BEEF-vdW gives BN (Fmm2) (+3.6% shear strain between [001] and [010]) (remark: doubtful: it relaxed to a cell whose proportions differ from the given one's by over 8%) an elastic strain energy of -0.046 meV per atom and a shear stress of -0.042 GPa. DFT-r2SCAN predicts that AgInAt4 (I-4) (+1.6% biaxial strain in the (001) plane) has an elastic strain energy of 0.423 meV per atom and an average in-plane normal stress (+ tensile, − compressive) of 0.088 GPa. DFT-r2SCAN predicts that K3InBr4 (I4/mmm) (+3.6% biaxial strain in the (001) plane, other dimensions held) has an elastic strain energy of 11.20 meV per atom and an average in-plane normal stress (+ tensile, − compressive) of 1.229 GPa. optPBE-vdW gives CaC2N2Se2 (C2/c, #15) (+3.6% strain along [010], no Poisson relaxation) an elastic strain energy of 3.904 meV per atom and a uniaxial stress σ (positive in tension) of 1.844 GPa.